* monoclinic TaWS2Se2 (Pm): GGA-PBE density of states within about 0.2 eV of the Fermi level 0.458 states/eV per atom
* orthorhombic Cs4HFI2 (Cmmm): GGA-PBE lattice constant a 12.46 Å, lattice constant b 13.01 Å, lattice constant c 4.315 Å
* monoclinic W2Mo2Se7Te (Pm), neutral tellurium on the selenium site (site 6 of 7), 24-atom host supercell: PBE+D3(BJ) mean outward shift of the defect site's first shell of neighbours 0.043 Å, largest shift of a host atom 0.045 Å
* stannite Cu2ZnSnS4, bismuth-for-tin substitution, substitution level 1/4: r²SCAN lattice constant a 5.434 Å, lattice constant c 10.90 Å, mean distance from the doped site to its 4 nearest neighbours 2.631 Å, change in volume per atom 1.545 %